Computed values

Vacancy-mediated Pt diffusion in orthorhombic zirconium disilicide in Cmcm (Zr-site substitution with a V_Zr partner, c < a < b setting) was studied in r2SCAN, where its q_Bader(Pt) at the transition state equals -1.89 e, its Pt magnetic moment at the saddle point equals 0 Bohr magnetons, its V_rel (saddle point) equals 6.8 Å3, its minimum Pt-Si distance at the transition state equals 2.27 angstrom and its minimum Pt-Zr distance at the transition state equals 2.92 angstrom. Vacancy-mediated Pt diffusion in orthorhombic dimolybdenum carbide in Pbcn (substituting for Mo, with an Mo vacancy partner, cell setting a < c < b) was studied in r2SCAN, where its net atomic charge of Pt from Bader analysis, lowest-energy state equals -0.31 e, its local magnetic moment on Pt in the most stable configuration equals 0 Bohr magnetons, its defect relaxation volume in the ground state equals -4.3 Å3 and its minimum Pt-C distance in the ground state equals 2.08 angstrom. Within r2SCAN, Pt migration by the vacancy mechanism in AuAl2 in Fm-3m (starting from Pt on Al's site and a vacancy of Al, whose lowest pair has Pt moved to Au's site) is found to have a q_Bader(Pt) at the transition state of -1.48 e, a Pt magnetic moment at the saddle point of 0 Bohr magnetons, a V_rel (saddle point) of 4.6 Å3, a minimum Pt-Al distance at the transition state of 2.49 angstrom and a minimum Pt-Au distance at the transition state of 2.67 angstrom. Within r2SCAN, Pt_{Si} in hexagonal palladium silicide in P-62m (most stable of the symmetry-inequivalent sites) is found to have a Bader charge on Pt of -0.65 e, a local magnetic moment on Pt of 0 Bohr magnetons, a relaxation volume of 12.2 Å3, a nearest Pt–Si separation of 2.50 angstrom and a nearest Pt–Pd separation of 2.60 angstrom. Interstitial Pt (Pt_{i}) diffusion in trigonal diniobium nitride in P-31m was studied in r2SCAN, where its q_Bader(Pt) at the transition state equals -1.29 e, its Pt magnetic moment at the saddle point equals 0 Bohr magnetons, its V_rel (saddle point) equals 18.6 Å3, its minimum Pt-Nb distance at the transition state equals 2.30 angstrom and its minimum Pt-N distance at the transition state equals 2.77 angstrom. Within PBEsol, tetragonal iron platinum in P4/mmm (L1₀ ordered tetragonal phase) is found to have a Bader net atomic charge on Pt with 8 Fe and 4 Pt nearest neighbours of -0.63 e, a Bader net atomic charge on Fe with 8 Pt and 4 Fe nearest neighbours of 0.63 e, a μ_Pt of 0.33 Bohr magnetons and a μ_Fe of 2.84 Bohr magnetons.